## HfO2–largely disordered Mo3Sr interface, interfacial oxygen 4.5 nm⁻²
DFT-r2SCAN results
remark: a learned potential made the glass
work function of the separated electrode: 2.953 eV

## GaSe/antimonene vdW heterojunction
HSE06 with r2SCAN's spin-orbit shift results
calculated energy gap of antimonene: 1.466 eV
calculated energy gap of GaSe: 2.983 eV

## Si0.5Ge0.5/Ge(001) heterojunction with an interfacial Ge or Si atom replaced by Al, 1.55 x 10^14 cm^-2
DFT-r2SCAN results
remark: the alloy is an ordered stand-in
relative energy when substituting for Ge in the bulk-like region of Ge (main interface site = 0): -0.03 eV
relative energy ΔE (Ge site, Ge atomic layer 6, main interface site = 0): -0.02 eV
E(Ge site, 3rd atomic layer of Ge) − E(main interface site): 0.00 eV
dopant energy on the Ge lattice site in the second Ge atomic layer from the interface, relative to the primary interface site: 0.01 eV
energy difference ΔE for Ge-site substitution in the first Ge atomic layer, measured from the main interface site: 0.09 eV
relative energy when substituting for Ge in the first Si0.5Ge0.5 atomic layer (main interface site = 0): 0.10 eV

## cubic V3Ge(100) grown on tetragonal Ba2OTe(001)
r2SCAN+rVV10 results
remark: this method failed a lab check: work of separation
work of separation (WoS): 0.93 J m⁻²

## Cu(001) in contact with TaB(101)
r2SCAN+rVV10 results
interfacial cleavage energy: 3.80 J m⁻²
interfacial work of adhesion (bounded above by 2γ of the metal): 3.80 J m⁻²
wetting angle: 28 degrees
interface distance d_int: 1.47 angstrom

## Al0.6Ga0.4O1.29N0.14 on 4H-SiC
dielectric-dependent PBE0 results
remark: a learned potential made the glass
calculated gate dielectric bandgap: 5.564 eV

## Pt(111) in contact with corundum-type Al2O3(0001)
r2SCAN+rVV10 results
remark: this method failed a lab check: a work of adhesion's change between two substrates
interfacial cleavage energy: 1.13 J m⁻²
interfacial work of adhesion (bounded above by 2γ of the metal): 1.13 J m⁻²
wetting angle: 117 degrees
observed: Pt on Al2O3: work of adhesion = 1.817 J/m² (solid metal, grain boundary groove)

## cubic SrO(100) on a cubic Dy2O3(110) substrate
r2SCAN+rVV10 with HSE06 band edges results
remark: 4f levels left out
Ev(SrO) - Ev(Dy2O3): 0.71 eV
Ec(SrO) - Ec(Dy2O3): -0.01 eV

## NiSb–AlSb(001) interface
DFT-r2SCAN results
interfacial energy per unit area (γ_int): 0.72 J m⁻²

## Pd(111) in contact with Zr-terminated SrZrO3(101)
r2SCAN+rVV10 with HSE06 band edges results
Ec − EF at the interface: 2.65 eV

## Ti0.5Y0.5O1.07N0.46 on Ge
r2SCAN with hybrid band edges results
remark: a learned potential made the glass; this method failed its lab check
conduction band discontinuity (barrier for electrons): 1.512 eV
valence band discontinuity (barrier for holes): 1.881 eV

## RuAl(110) in contact with B-terminated Ta2B(001)
r2SCAN+rVV10 results
interface distance d_int: 1.58 angstrom

## cubic Fe(100) grown on cubic ZrRh3(100)
r2SCAN+rVV10 results
work of separation (WoS): 5.81 J m⁻²
minimum distance across the interface d_min: 2.51 angstrom
work function difference (Fe minus ZrRh3): -0.87 eV

## Pm-3m MgAg(110) on Fddd Ag2SeO4(011)
r2SCAN+rVV10 results
remark: this method failed a lab check: work of separation
work of separation (WoS): 1.62 J m⁻²

## cubic SrSe(100) grown on cubic Sc2O3(100)
r2SCAN+rVV10 results
work of separation (WoS): 1.21 J m⁻²
minimum distance across the interface d_min: 2.38 angstrom
interface dipole: 1.13 eV

## hexagonal TaB2(10-12) contact to orthorhombic Ba2PdF6(100)
r2SCAN+rVV10 with HSE06 band edges results
remark: this method failed a lab check: a barrier's change between two metals on one substrate
Ec − EF at the interface: 1.13 eV
EF − Ev at the interface: 2.90 eV